Calculated properties

Crystal & Symmetry & System & Method & Remark & Result \\
\hline
Cu vacancy on Al-terminated D513 Cu2Al3(0001) & - & top atoms rearranged into the most stable geometry found in the bulk-terminated surface cell & r²SCAN & not checked against measurements; its lowest form is Al vacancy plus Al on Cu's site; this form of the face wouldn't be stable in equilibrium & effective formation energy at 300 °C relative to the stoichiometric bulk crystal 0.64 eV \\
rhodium silicide (Rh2Si) & Pnma & Si_i & RPBE & not checked against measurements & effective E_f of the defect in stoichiometric material at 300 °C 3.65 eV \\
iridium silicide (IrSi) & Pnma & Va_Ir & r²SCAN & this method missed its lab check on diffusion in compounds; the perfect crystal would probably distort at 0 K; the crystal distorts easily, so it may depend on the cell; may not be converged with the cell's size & effective E_f of the defect in stoichiometric material at 300 °C 1.90 eV \\
V_Si on the Sc/Si-terminated (001) surface of CrB-type ScSi & - & non-reconstructed surface & RPBE & not checked against measurements & effective formation energy at 300 °C relative to the stoichiometric bulk crystal 0.75 eV \\
V_Si on the Hf/Si-terminated (101) surface of CuAl2-type Hf2Si & - & lowest-energy termination, no surface reconstruction & RPBE & not checked against measurements; this ideal face wouldn't be stable in equilibrium & effective formation energy at 300 °C relative to the stoichiometric bulk crystal 1.44 eV \\
Ti adatom on the Si/Ti-terminated C49-TiSi2(130) surface & - & lowest-energy termination, no surface reconstruction & GGA-PBEsol & not checked against measurements; its lowest form is Ti on Si's site plus Si adatom; may include the magnetism of the slab's underside; uses lower magnetic states in which it wasn't relaxed; this ideal face wouldn't be stable in equilibrium & effective formation energy at 300 °C relative to the stoichiometric bulk crystal 1.54 eV \\
Os adatom on CsCl-structured OsAl(111) with Al termination & - & lowest-energy termination, no surface reconstruction & RPBE & not checked against measurements; this ideal face wouldn't be stable in equilibrium; uses lower magnetic states in which it wasn't relaxed & effective formation energy at 300 °C relative to the stoichiometric bulk crystal -0.26 eV \\
Al vacancy on Al-terminated Cmmm Al2Ti(001) & - & no reconstruction, termination of lowest surface energy, lattice parameters a < b & RPBE & not checked against measurements; this ideal face wouldn't be stable in equilibrium & effective formation energy at 300 °C relative to the stoichiometric bulk crystal 0.50 eV \\
Ru2Al3 & I4/mmm & Al vacancy & RPBE & the same calculation in r2SCAN missed its lab check on diffusion in compounds; uses lower magnetic states in which it wasn't relaxed & effective E_f of the defect in stoichiometric material at 300 °C 2.01 eV \\
Si adatom on Si-terminated A15 Mo3Si(111) & - & lowest-energy termination, no surface reconstruction & GGA-PBEsol & not checked against measurements; this ideal face wouldn't be stable in equilibrium & effective formation energy at 300 °C relative to the stoichiometric bulk crystal -0.62 eV \\
platinum silicide (Pt2Si) & I4/mmm & Va_Pt & r²SCAN & this method missed its lab check on diffusion in compounds & effective E_f of the defect in stoichiometric material at 300 °C 1.16 eV \\
Si adatom on TaSi2(10-11) (C40 phase, Si-terminated) & - & top atoms rearranged into the most stable geometry found in the bulk-terminated surface cell & GGA-PBEsol & not checked against measurements & effective formation energy at 300 °C relative to the stoichiometric bulk crystal 0.14 eV \\
the Ti adatom on Al/Ti-terminated D022 Al3Ti(112) & - & ideal cut & RPBE & not checked against measurements; its lowest form is Ti on Al's site plus Al adatom; uses lower magnetic states in which it wasn't relaxed; this ideal face wouldn't be stable in equilibrium & effective formation energy at 300 °C relative to the stoichiometric bulk crystal 1.84 eV \\
nickel silicide (Ni2Si) & Pnma & Ni_Si-V_Si pair & r²SCAN & this method missed its lab check on diffusion in compounds; uses lower magnetic states in which it wasn't relaxed & effective E_f of the defect in stoichiometric material at 300 °C 1.88 eV \\
the Si vacancy on Si-terminated FeB-type HfSi(110) & - & top atoms shifted to the lowest form found in the cut's own cell & RPBE & not checked against measurements; uses lower magnetic states in which it wasn't relaxed & effective formation energy at 300 °C relative to the stoichiometric bulk crystal 0.36 eV \\
V_Si on the Si/Ti-terminated (10-10) surface of Mn5Si3-type Ti5Si3 & - & lowest-energy termination, no surface reconstruction & RPBE & not checked against measurements; uses lower magnetic states in which it wasn't relaxed & effective formation energy at 300 °C relative to the stoichiometric bulk crystal 0.60 eV \\
vacancy left by removing one Al atom from the Al-terminated (111) surface of CsCl-type RhAl & - & lowest-energy termination, no surface reconstruction & r²SCAN & not checked against measurements; this ideal face wouldn't be stable in equilibrium & effective formation energy at 300 °C relative to the stoichiometric bulk crystal 0.60 eV \\
the Ru vacancy on Ru/Si-terminated CsCl-type RuSi(110) & - & ideal cut & GGA-PBEsol & not checked against measurements & effective formation energy at 300 °C relative to the stoichiometric bulk crystal 0.41 eV \\
single Cu adatom on the Al-terminated C2/m CuAl(110) surface & - & β = 125° unit cell, ideal cut with the energetically most stable termination & GGA-PBEsol & not checked against measurements; its lowest form is Cu on Al's site plus Al adatom; this ideal face wouldn't be stable in equilibrium & effective formation energy at 300 °C relative to the stoichiometric bulk crystal 0.21 eV \\
the Ta adatom on Si/Ta-terminated CuAl2-type Ta2Si(110) & - & ideal cut, lowest-energy termination & GGA-PBEsol & not checked against measurements; its lowest form is Ta on Si's site plus Si adatom; this ideal face wouldn't be stable in equilibrium & effective formation energy at 300 °C relative to the stoichiometric bulk crystal 1.36 eV \\
zirconium vacancy on the (001)-oriented surface of C49-structured ZrSi2 terminated by both Si and Zr atoms & - & non-reconstructed surface & GGA-PBEsol & not checked against measurements; its lowest form is Si vacancy plus Si on Zr's site; a lower form of the defect may exist; this ideal face wouldn't be stable in equilibrium & effective formation energy at 300 °C relative to the stoichiometric bulk crystal 0.68 eV \\
Al3Zr intermetallic & I4/mmm & Va_Zr, tetragonal D0₂₃ phase, Pearson symbol tI16 & r²SCAN & this method missed its lab check on diffusion in compounds & effective E_f of the defect in stoichiometric material at 300 °C 1.62 eV \\
Al3Hf intermetallic & I4/mmm & Al_i, D0_22 structure & r²SCAN & not checked against measurements & effective E_f of the defect in stoichiometric material at 300 °C 0.96 eV \\
Al adatom on Al-terminated D513 Ni2Al3(10-11) & - & lowest-energy termination, no surface reconstruction & RPBE & not checked against measurements & effective formation energy at 300 °C relative to the stoichiometric bulk crystal 0.11 eV \\
the Zr adatom on Al/Zr-terminated CrB-type ZrAl(001) & - & ideal cut & r²SCAN & not checked against measurements; its lowest form is Zr on Al's site plus Al adatom; may include the magnetism of the slab's underside; uses lower magnetic states in which it wasn't relaxed; this ideal face wouldn't be stable in equilibrium & effective formation energy at 300 °C relative to the stoichiometric bulk crystal -0.08 eV \\
the Y adatom on Y-terminated CrB-type YSi(010) & - & ideal cut, lowest-energy termination & GGA-PBEsol & not checked against measurements; this ideal face wouldn't be stable in equilibrium & effective formation energy at 300 °C relative to the stoichiometric bulk crystal 2.63 eV \\
PtAl intermetallic & P2_13 & Pt_Al-V_Al pair & RPBE & the same calculation in r2SCAN missed its lab check on diffusion in compounds & effective E_f of the defect in stoichiometric material at 300 °C 2.60 eV \\
Al3Ta intermetallic & I4/mmm & V_Al-V_Ta divacancy, D0_22 structure & RPBE & the same calculation in r2SCAN missed its lab check on diffusion in compounds & effective E_f of the defect in stoichiometric material at 300 °C 2.42 eV \\
single Al adatom on the mixed Al/Sc-terminated (211) surface of L1_2-Al3Sc & - & lowest-energy termination, no surface reconstruction & RPBE & not checked against measurements & effective formation energy at 300 °C relative to the stoichiometric bulk crystal 0.19 eV \\
Al3Li intermetallic & Pm-3m & Li_i & GGA-PBEsol & not checked against measurements & effective E_f of the defect in stoichiometric material at 300 °C 1.95 eV \\
V_Al on the Al/Ni-terminated (110) surface of CsCl-type NiAl & - & non-reconstructed surface & r²SCAN & not checked against measurements & effective formation energy at 300 °C relative to the stoichiometric bulk crystal 1.66 eV \\
PdSi & Pnma & Si on Pd's site paired with one Pd vacancy & GGA-PBEsol & the same calculation in r2SCAN missed its lab check on diffusion in compounds & effective E_f of the defect in stoichiometric material at 300 °C 2.39 eV \\